wurtzite aluminum arsenide (P6_3mc, #186) was studied in r2SCAN, where its lattice constant a equals 4.005 Å and its lattice constant c equals 6.588 Å.
A substitutional silicon impurity at the gallium site (next to 2 Ga, 6 Zn and 4 Zr) in Zr2Zn3Ga3 (Pmmm, #47) (1/12 substitution) was studied in r2SCAN, where its lattice constant a equals 3.989 Å, its lattice constant b equals 4.021 Å, its lattice constant c equals 8.154 Å, its mean distance from the doped site to its 12 nearest neighbours equals 2.844 Å and its change in volume per atom equals -0.480 %.
Within r2SCAN, a substitutional selenium impurity at the zinc site (site 1 of 8) in zinc sulfide (ZnS) (P3m1, #156) (1/24 substitution) is found to have a lattice constant a of 3.832 Å, a lattice constant c of 25.12 Å and a change in volume per atom of 1.523 %.
Within r2SCAN, MnPd5Si (P4/mmm, #123) is found to have a lattice constant a of 3.929 Å and a lattice constant c of 6.810 Å.
BaSrNCl (R3m) was studied in HSE06, where its lattice constant a equals 3.978 Å, its lattice constant c equals 22.13 Å, its density equals 4.508 g/cm³, its mean distance to the nearest neighbour equals 2.788 Å and its shortest distance between two atoms equals 2.672 Å.
Within r2SCAN, a substitutional lead impurity at the indium site in In2GaAl4P7 (Imm2, #44) (1/4 substitution) is found to have a lattice constant a of 3.955 Å, a lattice constant b of 27.86 Å, a lattice constant c of 5.634 Å, a mean distance from the doped site to its 4 nearest neighbours of 2.691 Å and a change in volume per atom of 1.452 %.
Within r2SCAN, a substitutional chlorine impurity at the sulfur site in BaLa2S4 (I-42d, #122) (1/16 substitution) is found to have a lattice constant a of 8.988 Å, a lattice constant c of 8.956 Å, a mean distance from the doped site to its 8 nearest neighbours of 3.245 Å and a change in volume per atom of 0.430 %.
A substitutional antimony impurity at the tellurium site in BaH2TeO2F4 (Pmn2_1, #31) (1/4 substitution) was studied in HSE06, where its lattice constant a equals 8.352 Å, its lattice constant b equals 7.064 Å, its lattice constant c equals 4.748 Å, its mean distance from the doped site to its 5 nearest neighbours equals 2.035 Å and its change in volume per atom equals -0.305 %.
Within r2SCAN, a substitutional phosphorus impurity at the antimony site in Fr2RbSb (P6_3/mmc, #194) (1/8 substitution) is found to have a lattice constant a of 6.423 Å, a lattice constant c of 12.21 Å, a mean distance from the doped site to its 11 nearest neighbours of 3.979 Å and a change in volume per atom of -1.981 %.
A substitutional hafnium impurity at the magnesium site in wurtzite magnesium telluride (1/18 substitution) was studied in HSE06, where its lattice constant a equals 4.589 Å, its lattice constant c equals 7.451 Å, its mean distance from the doped site to its 4 nearest neighbours equals 2.858 Å and its change in volume per atom equals 0.591 %.
Y2Co17 (R-3m, #166) was studied in r2SCAN, where its lattice constant a equals 8.266 Å and its lattice constant c equals 12.11 Å. In experiments on it, a = 8.344, c = 12.192 Å (Th2Zn17 type).
Within r2SCAN, Nb3CN2 (P-6m2, #187) is found to have a lattice constant a of 2.986 Å and a lattice constant c of 17.20 Å.